DFT results

According to DFT (PBEsol), W2ZnCdO8 [P2, #3] ([100] axis strained uniaxially by +1.2%) has a distance from Zn to its farthest first-shell neighbor of 2.306 Å and a strain averaged over the two transverse directions of -0.409 %.